r²SCAN on r²SCAN+rVV10 geometries predicts that a substrate-free HfO2 film with a thickness of 6 cation layers, cut parallel to the (010) plane of the polar Pca21 crystal (polar axis c, at +3% biaxial strain, bare) (remark: not checked against measurements) has an energy of the equally strained crystal that it was cut from relative to the bulk monoclinic (P21/c) phase without strain of 120.4 meV per cation. one-shot HSE06 on r²SCAN+rVV10 orbitals and geometries gives a free-standing (010) slab of antipolar orthorhombic (Pbca) ZrO2 with 6 cation layers (indexed on a 10.1 × 5.3 × 5.1 Å cell, at +3% biaxial strain, bare) (remark: not checked against measurements) an energy of the equally strained crystal that it was cut from relative to the bulk monoclinic (P21/c) phase without strain of 135.0 meV per cation.